At the HSE06 level, the tin–tantalum complex (Sn_Hf–Ta_Hf) in m-hafnium oxide (net spin moment: 1 μB for charge -2, 2 μB for charge -3) (remark: the pair isn't bound at some charges; such barriers missed their lab check, and real ones can be far lower) shows a classical barrier to electron trapping by the defect in charge state -2, from configuration-coordinate curves of 0.13 eV and a Marcus barrier height for electron trapping at the defect with charge -2 of 0.13 eV.